## Al2Y6C, (111)-oriented slab, thickness ≈ 11 Å, indices referred to the ordered cell, In substituted for the outermost Al
GGA-PBEsol results
mean NN distance: 2.586 angstrom
geometric thickness (center to center of the outermost atoms): 8.418 angstrom
separation between a replacement atom and the closest atom in the rest of the thin film: 3.293 angstrom